r²SCAN run on AgORb [I4/mmm, No. 139] finished: formation energy per atom = -0.86 eV atom⁻¹